First-principles data

* (Mg, Ta)-codoped w-AlN with Mg on 25% and Ta on 12.5% of cation sites, stress-free, one quasi-random Al30Mg12Ta6N48 cell, uniform polarization reversal through the layered hexagonal structure: DFT (r2SCAN) (remark: the same calculation in r2SCAN+rVV10 missed its lab check; real films switch at far lower fields) intrinsic coercive field from the path's steepest slope (forward) 14.4 MV/cm, intrinsic coercive field from the path's steepest slope (backward) 13.1 MV/cm
* interstitial H in amorphous In2O3, mean over samples, Fermi level at the conduction band minimum, against ½H2: HISS (remark: a learned potential made the glass; the activation energy is too high, to judge by measurements) lowest formation energy plus long-range migration barrier (charge +1) 0.06 eV